First-principles data

With PW91, we obtain for a freestanding sheet of PtSnZr2Te8 an electron work function of 4.76 eV.
Calculations on AlBN2 (P-3m1) with rSCAN yield a calculated band gap Eg of 2.58 eV.
With PBEsol, we obtain for SnK2GeCl6 (P4/mmm) (under 6 GPa pressure) a length of lattice vector a of 5.061 angstrom, a unit cell dimension c of 10.10 angstrom, a calculated density of 3.096 g/cm^3, a mean NN distance of 2.694 angstrom, a shortest Cl–X distance (X in the first shell) of 2.444 angstrom and a longest Cl–neighbour distance in the first coordination sphere of 2.606 angstrom.
With PBEsol, we obtain for MgCdZnO3 (Cm) (at 12 GPa) a calculated Eg^dir of 0.910 eV.
Calculations on NaAgClI (P4/mmm) with PBE yield an E_f of -0.99 eV per atom.
With r2SCAN, we obtain for NiNaKF4 (Fmm2) ((001)-plane biaxial strain: -0.5%) a largest atomic spin magnetic moment of 1.700 μB, a ΔE vs. the undeformed cell of 0.454 meV/atom and an average in-plane normal stress (+ tensile, − compressive) of -0.690 GPa.
Calculations on CaBr2 (Pnnm) (cell parameters taken from CaCl2) with r2SCAN+D4 yield a lowest optical phonon frequency at Γ (imaginary shown as negative) of 26.31 cm-1, a direction-averaged optical dielectric constant of 3.374 and a polarization-averaged long-wavelength refractive index of 1.837.
With rev-vdW-DF2, we obtain for CrWO6 (P21/m) a mean atomic volume of 12.2 Å^3/atom.